Simulation summary

low-density a-InGaZnO4 model with ρ = 5.24 g·cm⁻³, O atom (bonded to 2 In and 1 Ga at 1.83 to 2.19 Å), defect-free, quenched sample 4 by LAK on r2SCAN geometries (remark: such values missed their lab check; a learned potential made the glass) -> ¹⁷O quadrupolar coupling constant C_Q 3.09 MHz